- gas-phase dissociation c-C4H7F → C4H7 (SMILES [CH]1CCC1) + F, parent molecule: fluorocyclobutane: ωB97M-V//ωB97X-D3(BJ) (remark: not checked against measurements) bond strength (BDE, 0 K) 4.99 eV
- gas-phase dissociation c-C4H3F5 → C4H3F4 (SMILES F[C]1CC(F)C1(F)F) + F, parent molecule: 1,1,2,2,3-pentafluorocyclobutane: ωB97M-V//ωB97X-D3(BJ) (remark: not checked against measurements) bond strength (BDE, 0 K) 5.10 eV
- the gas-phase dissociation SiH2(PMe3) → SiH2 + PMe3: ωB97M-V//ωB97X-D3(BJ) (remark: not checked against measurements) bond strength (BDE, 0 K) 1.58 eV
- reaction SiCl(OH)(g) → SiCl(g) + OH(g): B2GP-PLYP-D3(BJ)//ωB97X-D3(BJ) (remark: not checked against measurements) bond strength (BDE, 0 K) 5.26 eV
- gas-phase dissociation EtPO3H2 → CH3CHP(O)(OH)2 + H, parent molecule: ethylphosphonic acid: B2GP-PLYP-D3(BJ)//ωB97X-D3(BJ) (remark: not checked against measurements) bond strength (BDE, 0 K) 4.13 eV
- reaction ZrCl₃(O₂CH)(g) → ZrCl₃(g) + O₂CH(g): r2SCAN-D4//ωB97X-D3(BJ) (remark: not checked against measurements) bond strength (BDE, 0 K) 5.00 eV
- reaction SiH₂(OH₂)(g) → SiH₂(g) + H₂O(g): B2GP-PLYP-D3(BJ)//ωB97X-D3(BJ) (remark: not checked against measurements) bond strength (BDE, 0 K) 0.55 eV
- the gas-phase dissociation MoH2Cl4 → MoH2Cl3 + Cl: r2SCAN-D4//ωB97X-D3(BJ) (remark: not checked against measurements; the neutral has a lower form) bond strength (BDE, 0 K) 2.15 eV
- vapor-phase elimination of atomic Cl from VCl₃(SH) to give VCl₂(SH): ωB97M-V//ωB97X-D3(BJ) (remark: not checked against measurements; unsure, as CCSD(T) disagrees) bond strength (BDE, 0 K) 2.99 eV
- vapor-phase elimination of atomic I from CFClBrI to give CFClBr: PBE0-D3(BJ)//ωB97X-D3(BJ) (remark: not checked against measurements) bond strength (BDE, 0 K) 1.78 eV
- vapor-phase elimination of atomic H from BH(PH₃) to give B(PH₃): PBE0-D3(BJ)//ωB97X-D3(BJ) (remark: not checked against measurements; a ground state's spin is unsure) bond strength (BDE, 0 K) 4.03 eV
- the gas-phase dissociation GeH2Me2 → GeH2Me + CH3: B2GP-PLYP-D3(BJ)//ωB97X-D3(BJ) (remark: not checked against measurements) bond strength (BDE, 0 K) 3.33 eV